DFT results

Calculations on the recoil ejection of Br from the surface of surface obtained by adding 11.2 Br atoms per nm² to bare Cu(110) (bromine at a depth of 2.79 Å from the slab's highest atom, attached through 4 Br–Cu bonds, recoiling perpendicularly outward, 0 K, 0.72 nm² cell) with r2SCAN+rVV10 on r2SCAN geometries (remark: the same calculation in r2SCAN missed its lab check on differences between elements' cohesive energies) yield a frozen-atom removal energy (to take neutral Br far away with every atom frozen) of 3.64 eV.

Calculations on the recoil ejection of SiF from the surface of H-passivated Si(110) (one H per top-layer Si) after substitution of F for H at 0.8 nm⁻² (COM kick to SiF along the outward normal, 3 Si-Si bonds to slab, group's Si at depth 1.31 Å from topmost atom, A_cell = 1.25 nm², T = 0 K) with HSE06 on r2SCAN geometries (remark: the same calculation in r2SCAN missed its lab check on differences between elements' cohesive energies) yield a frozen-atom removal energy (to take neutral SiF far away with every atom frozen) of 6.66 eV.

Calculations on the recoil ejection of WF from the surface of surface obtained by adding 3.5 F atoms per nm² to bare W(110) (kick along the outward normal to the group WF as a whole with ligands that it shared with its neighbours, which has 10 W-W and 1 F-W bonds to the surface and whose W lies 1.57 Å below the highest atom, 0.85 nm² cell at 0 K) with r2SCAN+rVV10 on r2SCAN geometries (remark: the same calculation in r2SCAN missed its lab check on differences between elements' cohesive energies) yield a frozen-atom removal energy (to take neutral WF far away with every atom frozen) of 11.04 eV.

With HSE06 on r2SCAN geometries, we obtain for the recoil ejection of O from the surface of bare rutile TiO2(110) (kick along the outward normal to the O atom, which has 3 O-Ti bonds to the surface and lies 1.11 Å below the highest atom, 1.15 nm² cell at 0 K) (remark: not checked against measurements) a frozen-atom removal energy (to take neutral O far away with every atom frozen) of 8.67 eV.